- BaSr₂Re₂O₉ (#166): DFT (r2SCAN) theoretical band gap with SOC 0.00 eV
- In₂Se (#63): hybrid DFT (HSE06) theoretical band gap with SOC 0.00 eV
- Ba2AlTe4 (P21/m): hybrid DFT (HSE06) theoretical band gap with SOC 0.00 eV
- AuTe₂S (#2): hybrid DFT (HSE06) theoretical band gap with SOC 0.00 eV
- La₂GeTe (#59): hybrid DFT (HSE06) theoretical band gap with SOC 0.00 eV
- HfTi₂Ni₄As₄ (#6): DFT (r2SCAN) theoretical band gap with SOC 0.00 eV
- CrNiIr₆ (#123): DFT (r2SCAN) theoretical band gap with SOC 0.00 eV
- PtInSb (P4/nmm): hybrid DFT (HSE06) theoretical band gap with SOC 0.00 eV
- La₁₂Si₆Bi (#204): DFT (r2SCAN) theoretical band gap with SOC 0.00 eV
- Pd₄PtAu₃ (#139): DFT (r2SCAN) theoretical band gap with SOC 0.00 eV
- Cs₂NaPbP₂ (#72): hybrid DFT (HSE06) theoretical band gap with SOC 0.00 eV
- LaSn₅ (#71): DFT (r2SCAN) theoretical band gap with SOC 0.00 eV
- Ti2Ta2In (I4/mmm): DFT (r2SCAN) theoretical band gap with SOC 0.00 eV
- Tl₄SeS₂ (#63): hybrid DFT (HSE06) theoretical band gap with SOC 0.08 eV
- IrPdSb6 (C2/m): r2SCAN+rVV10 theoretical band gap with SOC 0.00 eV
- CeBi₂Cu₂O₄S₂ (#139): DFT (r2SCAN) theoretical band gap with SOC 0.00 eV